HSE03 gives tetragonal ordered Hf0.5Zr0.5O2 (I41/a) a calculated Eg of 5.7 eV.
WC predicts that the (111) surface of L12 TiZn3 (Pm-3m) (11.1 Å film) has a near-Fermi-level density of states (DOS, window half-width ≈ 0.2 eV) of 0.819 states/eV per atom.
PBE+D3(BJ) gives an ultrathin sheet of rhombohedral BiSbTe3 (R3m) (1L nanosheet) an E_f of -0.1 eV per atom.
PW91 predicts that a (110) slab of B1 ZrC (6.6 Å slab) has a near-Fermi-level density of states (DOS, window half-width ≈ 0.2 eV) of 0.232 states/eV per atom.